{"compound": "S diffusing inward at the Si-terminated hexagonal MoSi2(10-11) surface", "system": "1.4 S atoms/nm², from its most stable site on the surface to that up to 2.15 Å deep", "method": "RPBE + harmonic transition-state theory on rescaled rev-vdW-DF2 geometries and vibrations", "remark": "not checked against measurements; the saddle leads to a state with a displaced host atom", "log₁₀[k(200 °C)/s⁻¹]": -44.5, "log₁₀[k(300 °C)/s⁻¹]": -34.5, "log₁₀[k(400 °C)/s⁻¹]": -27.5}
{"compound": "inward diffusion of S at the Al-terminated γ-TiAl(110) surface", "system": "indices of the four-atom cell, 1.5 S atoms/nm², from its most stable site on the surface to that up to 2.15 Å deep", "method": "RPBE + harmonic transition-state theory on rescaled rev-vdW-DF2 geometries and vibrations", "remark": "not checked against measurements; the saddle leads to a state with a displaced host atom", "log₁₀[k(200 °C)/s⁻¹]": -20.1, "log₁₀[k(300 °C)/s⁻¹]": -14.4, "log₁₀[k(400 °C)/s⁻¹]": -10.4}